Crystal; System; Method; Remark; Result
COOH* on Mo(110); -; rev-vdW-DF2; -; "net Bader charge on the adsorbate -1.01 e; work function change on adsorption (one adsorbate per 1.12 nm²) -0.10 eV; highest harmonic wavenumber of the adsorbate 3571 cm-1"
HCO adsorbed on Ni/Si-terminated NiSi(111); -; rev-vdW-DF2; -; "net Bader charge on the adsorbate -1.92 e; work function change on adsorption (one adsorbate per 1.16 nm²) -0.01 eV; highest harmonic wavenumber of the adsorbate 2989 cm-1"
cyclo[C(C(C)2)CCC(CH3)(O)CHCH] adsorbed on Ru(10-11); -; rev-vdW-DF2; -; "net Bader charge on the adsorbate -2.20 e; work function change on adsorption (one adsorbate per 1.59 nm²) -0.39 eV; highest harmonic wavenumber of the adsorbate 3025 cm-1"
cyclo[CCCCHCH] adsorbed on Sc/Si-terminated ScSi(010) (axes c < a < b); -; rev-vdW-DF2; -; "net Bader charge on the adsorbate -2.45 e; work function change on adsorption (one adsorbate per 1.16 nm²) 0.61 eV; highest harmonic wavenumber of the adsorbate 3078 cm-1"
TaHCl4 surface species on an Al3Ta(110) slab with aluminum termination; -; rev-vdW-DF2; -; "net Bader charge on the adsorbate -2.06 e; work function change on adsorption (one adsorbate per 1.4 nm²) 0.96 eV; highest harmonic wavenumber of the adsorbate 1505 cm-1"
NH2/Ge(100)-p(2×2), clean surface with buckled dimers; coverage 0.78 per nm², intact; r²SCAN+rVV10; -; "net Bader charge on the adsorbate -0.49 e; vacuum level shift on adsorption -0.23 eV; magnitude of the adsorbate's Hirshfeld spin moment 0.01 μB"
MeSO3H adsorbed on Si0.5Ge0.5(100)-(2×1), with one H on each dimer atom; coverage 0.82 per nm², intact; r²SCAN+rVV10; one random arrangement of the alloy; "net Bader charge on the adsorbate -0.06 e; vacuum level shift on adsorption -0.25 eV"
Al(CH3)F on the mixed aluminum/iridium-terminated IrAl (110) surface; -; rev-vdW-DF2; -; "net Bader charge on the adsorbate 0.50 e; work function change on adsorption (one adsorbate per 1.02 nm²) -0.09 eV; highest harmonic wavenumber of the adsorbate 3014 cm-1"
Al(dmap) adsorbed on Al-terminated θ-CuAl2(001) precovered with 10.9 O per nm²; 1.46 nm² cell, dmap: 1-dimethylamino-2-propoxide; rev-vdW-DF2; "the surface itself rearranges; the layer rearranges into a lower form than its reference; the layer has a lower arrangement that the search missed; may include a further rebuilding of the surface"; "net Bader charge on the adsorbate 1.69 e; work function change on adsorption -1.66 eV; highest harmonic wavenumber of the adsorbate 3053 cm-1"
O2 adsorbed on the clean m-HfO2(-111) surface; coverage 0.76 per nm², intact; r²SCAN+rVV10; -; "net Bader charge on the adsorbate -0.02 e; vacuum level shift on adsorption -0.15 eV; magnitude of the adsorbate's Hirshfeld spin moment 1.93 μB"
Hf(NMe2)4 adsorbed on GaN(0001), with NH2 on three in four of the top Ga atoms and NH3 on the rest; coverage 0.95 per nm², intact; r²SCAN+rVV10; the slab has an unscreened polarization field; "net Bader charge on the adsorbate 0.00 e; vacuum level shift on adsorption -0.13 eV"
BCl2 adsorbed on Ni(111); -; rev-vdW-DF2; -; "net Bader charge on the adsorbate -0.20 e; work function change on adsorption (one adsorbate per 0.85 nm²) -0.08 eV; highest harmonic wavenumber of the adsorbate 649 cm-1"